Calculated properties

Task: estimate the HSE result for the Hf_Al-Va_O associate in rhombohedral lanthanum aluminate [No. 167] (minimum-energy configuration at every charge state) (remark: rough, as the host's stress is far from linear; the supercell may bias an open shell's anisotropy; a charge isn't stable at this strain; not checked against measurements).
Answer: change in defect formation energy at -1% strain under uniaxial stress along [100] for charge state -1, most favorable orientation, Fermi level at the VBM -7 meV and change in defect formation energy at +1% strain under uniaxial stress along [100] for charge state -1, most favorable orientation, Fermi level at the VBM -95 meV